N/NbSi2(10-12) adlayer system with atomic N on the Si termination (in-plane cell area 1.53 nm²) was studied in RPBE//rev-vdW-DF2 (remark: not checked against measurements; the surface itself rearranges; at best metastable in rev-vdW-DF2), where its mean formation energy per adsorbate (12.4 per nm², against N2(g)) equals -0.34 eV.
W_Al in RuAl(110) (Al/Ru-terminated, site depth 4.2 Å) was studied in BEEF-vdW on rescaled rev-vdW-DF2 geometries (remark: the same calculation in rev-vdW-DF2 missed its lab check on pure metals), where its substitution energy (W taken from solid W, Al returned to solid Al) equals 0.39 eV.
Within scalar-relativistic r2SCAN, an isolated neutral Rb–Au atom pair (most stable electronic state found, plus sign indicates excess positive charge on the Au side) is found to have a dipole moment (2.4 Å apart) of -7.46 D.
Within r2SCAN+rVV10, a free-standing (100) film of 6 cation layers cut from antipolar orthorhombic (Pbca) HfO2 (indexed on a 10.0 × 5.2 × 5.0 Å cell, with 2 H2O taken up on each face per 26 Å² cell) (remark: not checked against measurements) is found to have a surface stress along the cell's 5.04 Å edge (positive if tensile) of -1.39 N/m, a surface stress perpendicular to the cell's 5.04 Å edge (positive if tensile) of -2.10 N/m and a magnitude of the shear surface stress along the cell's 5.04 Å edge of 0.00 N/m.
Within RPBE + a wind-force scattering model, the vacancy-mediated Si self-diffusion jump in lutetium monosilicide (LuSi) [Cmcm, No. 63] (hop length 4.13 Å, hop vector (-1, 0, 0) in units of the lattice vectors a, b, c) (remark: the same calculation in r2SCAN missed its lab check; its sign is often wrong in transition metals) is found to have an electron-wind coefficient K, the wind's effective charge times the resistivity (negative if pushed along the electron flow) (current along the jump) of -224 μΩ cm.
Within optB88-vdW//rev-vdW-DF2, CH2CHCH adsorbed on the Ir (111) facet (remark: the same calculation in rev-vdW-DF2 missed its lab check) is found to have a formation energy (against CH4(g) and H2(g)) of 2.10 eV.
Within PBE0-D3(BJ)//ωB97X-D3(BJ), the gas-phase dissociative ionization e⁻ + W(NtBu)(NMe2) → W(NMe2) + NtBu⁺ (rearranged) + 2 e⁻ (remark: not checked against measurements; a ground state's spin is unsure) is found to have a thermochemical threshold energy at 0 K of 11.32 eV.
a free-standing ZrO2 slab (parent phase: polar orthorhombic Pca21, orientation: (001), cation layers: 6) (polar c direction, each 53 Å² 1×2 cell carrying 2 OH⁻ on its positive polar surface and as many H⁺ on its negative one, with 1 Ge in place of Zr in the outermost cation plane on the negative side) was studied in PBEsol on r2SCAN+rVV10 geometries (remark: the same calculation in r2SCAN+rVV10 missed its lab check), where its segregation energy from the film's middle (negative if favorable) equals -1.398 eV per Ge.
The (10-10) face of vanadium disilicide (VSi2) [P6_222, No. 180] (outer planes as cut: Si2/Si/V2/Si at depths of 0.0/0.6/1.3/2.0 Å) was studied in r2SCAN+rVV10//rev-vdW-DF2 (remark: not checked against measurements), where its surface energy (at mid-range chemical potentials) equals 2.37 J/m2.
Within ωB97X-D3(BJ), gaseous VO(OMe)3⁻ (doublet, anion of: trimethoxooxovanadium) is found to have a zero-point energy of 3.455 eV.
A Ga atom (bonded to 4 O; 3.78 Å from the defect) at interstitial H (charge -1; as H on metal; nearest metals Zn at 1.6 Å, In at 1.8 Å, In at 3.4 Å, In at 3.4 Å and Zn at 3.4 Å) in a-InGaZnO4 obtained at a quenching rate of 3 K ps⁻¹ was studied in LAK on r2SCAN geometries (remark: such values missed their lab check; a learned potential made the glass; usually not the lowest form at this charge; includes a lasting rearrangement of the glass), where its quadrupole coupling C_Q of ⁷¹Ga equals 8.3 MHz.
Within rev-vdW-DF2//r2SCAN+rVV10, the removal of one surface atom as MoCl4(g) on initially bare Mo(100), after adsorbing 7.6 Cl per nm² (0.79 nm² cell) (remark: not checked against measurements; an upper bound; r2SCAN+rVV10's magnetism here may be an artefact) is found to have a removal energy (at the easiest site found, with any ligands taken from the surface) of 8.31 eV.
Within LDA, HfO2 (polar orthorhombic Pca2₁) doped with Ni on 6.25% of the cation sublattice and charge-balanced by vacancies on 3.12% of O sites (mechanically free, single Hf30Ni2O62 SQS, monodomain, long axis as 1, polarization as 3, sign of P taken from the fluorite reference) (remark: not checked against measurements; the gap is narrow, which makes responses unsure) is found to have a piezoelectric constant d33 of -1.6 pm/V, a piezoelectric constant d31 of -0.4 pm/V, a piezoelectric constant d32 of -2.0 pm/V, a piezoelectric constant d15 of 0.0 pm/V, a piezoelectric constant d24 of 8.3 pm/V and a piezoelectric constant d33,f of a clamped film (along c) of -2.45 pm/V.
inward diffusion of O at the Al-terminated θ-CuAl2(001) surface (the most weakly bound atom of an adsorbed layer of 9.6 O atoms/nm² (7 per cell), with the others left on the surface, from its most stable site on the surface to that up to 2.15 Å deep) was studied in RPBE on rescaled rev-vdW-DF2 geometries (remark: not checked against measurements; the layer reconstructs the surface, and other reconstructions may be lower; a whole plane shifted sideways, so it may depend on the slab's size), where its overall barrier (without zero-point energy) equals 0.55 eV.
O substituting for one Al atom in the top layer of Al/Sc-terminated Al3Sc(111) (structural relaxation displaces oxygen from the site) was studied in rev-vdW-DF2 (remark: this method missed its lab check on pure metals; metastable, as a structure with a displaced host atom lies lower), where its substitution energy (O taken from gaseous H2O minus H2, Al returned to solid Al) equals -0.51 eV and its segregation energy (from the like site 4.9 Å deep, negative if this site is favored) equals -0.76 eV.
Within rev-vdW-DF2//r2SCAN+rVV10, HI on the hydroxylated (0001) face of alpha-phase Al2O3 bearing 15.3 bridging OH nm⁻² (non-dissociative adsorption, θ = 0.73 nm⁻²) (remark: not checked against measurements; at best metastable, as a reacted form is lower in r2SCAN+rVV10) is found to have an adsorption energy (negative if bound) of -0.41 eV.
An H atom (neighbours Ga at 1.73 Å (which has 3 O), Zn at 1.73 Å (4 O); nearest O at 2.61 and 2.62 Å) at an O vacancy holding one H (charge 0; as H on metal; the missing O was bonded to 2 Ga and 1 Zn; nearest metals Ga at 1.8 Å, Zn at 2.0 Å, Ga at 2.4 Å, Zn at 2.5 Å and Zn at 3.1 Å) in amorphous In-Ga-Zn oxide (In:Ga:Zn = 1:3:6) was studied in r2SCAN (remark: not checked against measurements; a learned potential made the glass; it may ionize in a larger cell; this form is never the stable one in HSE06), where its isotropic ¹H hyperfine coupling equals 164 MHz, its principal ¹H hyperfine value (smallest in size) equals 159 MHz, its principal ¹H hyperfine value (middle in size) equals 160 MHz and its principal ¹H hyperfine value (largest in size) equals 173 MHz.
Within B2GP-PLYP-D3(BJ)//ωB97X-D3(BJ), the gas-phase dissociative ionization e⁻ + SiH3(hmds) → SiH3 + hmds⁺ (rearranged) + 2 e⁻ (hmds: bis(trimethylsilyl)amido) (remark: not checked against measurements) is found to have a thermochemical threshold energy at 0 K of 10.16 eV.
Within PBEsol on r2SCAN geometries, Ti_{Al} in nickel monoaluminide (NiAl) [Pm-3m, No. 221] (chemical potentials bounded by the elemental phases or spontaneous vacancy formation, competing compounds not considered) (remark: not checked against measurements) is found to have a solution energy (Ni-rich, Ti from bulk Ti) of -0.95 eV and a solution energy (Al-rich, Ti from bulk Ti) of 0.16 eV.
SiH3(NMe2) adsorbed on Si0.5Ge0.5(100)-(2×1), with one H on each dimer atom (non-dissociative adsorption, θ = 0.82 nm⁻²) was studied in RPBE-D3//r2SCAN+rVV10 (remark: not checked against measurements; one random arrangement of the alloy), where its adsorption energy (negative if bound) equals -0.34 eV.
Within PBEsol on HSE06 geometries, Mg_{Si} in c-elemental silicon (charge 0, spin 1, about C3v symmetry, nucleus: Mg with 4 Si at 2.49 to 2.61 Å, part of the defect, 2.58 Å from the atom with the most spin) is found to have a net spin on the atom (in its Voronoi cell) of 0.166 electrons.
Within harmonic transition-state theory on optB88-vdW//rev-vdW-DF2, the PH(a) → H(a) + P(a) dissociation step on the Ni/Si-terminated NiSi(111) facet (remark: the same calculation in rev-vdW-DF2 missed its lab check on barriers) is found to have a log10 of the forward rate constant in s⁻¹ (200 °C) of 12.0, a log10 of the forward rate constant in s⁻¹ (300 °C) of 12.2, a log10 of the forward rate constant in s⁻¹ (400 °C) of 12.4 and a log10 of the backward rate constant in s⁻¹ (300 °C, per site at unit coverages) of 4.1.
Within B3LYP-D4/C-PCM with no outer waters, aqueous-phase [Ge(C2H4NO2)(OH)3(H2O)] (distorted octahedral, singlet, ligand bound by 1 amine N and 1 carboxyl O; ligand, in any protonation state: glycinate) is found to have a O-H bond length of the most positive H of 0.972 Å, a zero-point energy of 359.1 kJ/mol and a coordination number of Ge of 6.
Randomly distributed O interstitials in rhodium aluminide (RhAl) [Pm-3m, No. 221] (c = 6.1/100 per lattice site, no phonons, direction-averaged) was studied in LDA + Kubo-Greenwood on PBEsol geometries (remark: not checked against measurements), where its residual resistivity equals 183 μΩ cm and its residual resistivity per defect concentration equals 30 μΩ cm per % of sites.
A surface Zr atom (bonded to 6 O, and to Cl of the adsorbate; 1.3 Å below the adsorbate-free surface's top heavy atom; one of 3 alike) beside reacted SiH2Cl2 (split into ClH2Si (on O and Zr) and Cl (on Zr)) on bare monoclinic ZrO2(-111) (coverage 0.75 per nm²) was studied in HSE06 ΔSCF on r2SCAN+rVV10 geometries (remark: its lab check passed, but had no case like this; its calibration, in a metal, may not carry over; other products may be lower; less sure for a transition metal in a compound), where its core-level Zr 3d5/2 binding energy (from the vacuum level of the adsorbate-free surface, calibrated to one measured line) equals 186.83 eV.
O-deficient site (V_O) with added H close to the a-HfO2/a-InGaZn4O7 interface (6.7 Å from interface 1 on the amorphous InGaZn4O7 side) was studied in HSE06 (remark: one site in one model; a lower structure may be missing; the passivant doesn't stay bonded at the defect; includes a wider rearrangement of the stack; its depth differs with its charge; not checked against measurements), where its passivation reaction energy (negative if exothermic) exchanging atoms with H2 molecules (Fermi level at mid-gap of amorphous InGaZn4O7) equals -1.54 eV.
Within r2SCAN, vacant O site in amorphous In2O3 (180-atom supercell, sample 6) (remark: a learned potential made the glass; not checked against measurements) is found to have a mean energy over all O sites, relative to the most stable form found (charge +2, each only locally relaxed) of 1.11 eV and a standard deviation of the energy over all O sites (charge +2, each only locally relaxed) of 0.61 eV.
the gas-phase dissociative electron attachment e⁻ + Mo(NMe2)4 → Mo(NMe2)3 + NMe2⁻ was studied in B2GP-PLYP-D3(BJ)//ωB97X-D3(BJ) (remark: not checked against measurements), where its thermochemical threshold energy at 0 K equals 2.69 eV.
Within optB88-vdW//rev-vdW-DF2, Ta(CH3)3Cl2(ads) → Ta(CH3)3Cl(ads) + Cl(ads) on Al-terminated Al3Ta(110) (remark: this method puts whole depositions too far uphill; an adsorbed state has a lower form, perhaps behind a barrier) is found to have a reaction energy (each species adsorbed separately) of -1.64 eV.
A C atom (in C2H5S; bonded to 3 H and C) of the adsorbed product of the step EtSH → SEt* + H* (EtSH dissociates at a bond to H) on bare Cu(111) (coverage 1.14 per nm²) was studied in PBEsol ΔSCF on r2SCAN+rVV10 geometries (remark: not checked against measurements; the product may have lower forms), where its core-level C 1s binding-energy shift (relative to C bonded to 3 H and C in gaseous EtSH, after adding the adsorbate-free surface's work function) equals -1.46 eV.
Within PBEsol, a periodically ordered alloy containing 1 Si_Al per 8 Al lattice sites in aluminium nitride (AlN) [P6_3mc, No. 186] (WZ structure, P3m1 Al7SiN8 cell, charge state q = 0, tension ∥ [0001], other σij = 0) is found to have a true tensile stress (at 1% tensile strain) of 2.68 GPa, a true tensile stress (at 2.5% tensile strain) of 7.11 GPa, a true tensile stress (at 5% tensile strain) of 14.8 GPa, a true tensile stress (at 7.5% tensile strain) of 22.0 GPa, a true tensile stress (at 10% tensile strain) of 28.0 GPa and a true tensile stress (at 12.5% tensile strain) of 31.0 GPa.
InMe3 adsorbed on a free monolayer of MoS2 (non-dissociative adsorption, θ = 0.72 nm⁻²) was studied in r2SCAN+rVV10, where its shortest bond from adsorbate In to surface S equals 3.05 Å.